amorphous InGaZnO4 of low density (4.75 g/cm³), O atom (bonded to 2 In and 1 Ga at 1.84 to 2.19 Å), defect-free, quenched sample 4 | r2SCAN (remark: such values missed their lab check; a learned potential made the glass) | ¹⁷O quadrupole coupling C_Q (eQV_zz/h) 5.14 MHz | electric-field-gradient (EFG) asymmetry η 0.31
a 6-atom In cluster on α-cristobalite SiO2(101) with 4.9 F per nm², lowest form found, unreacted with the surface | rev-vdW-DF2 (remark: the same calculation in r2SCAN+rVV10 missed its lab check) | island binding energy per atom with respect to well-separated adatoms (> 0 if bound) 1.31 eV | energy cost of splitting off one atom as an isolated adatom 2.11 eV | average energy per atom needed to remove all atoms of the cluster from the surface to vacuum as free atoms 1.58 eV | dissociation energy into adsorbed 4-atom and 2-atom clusters 2.54 eV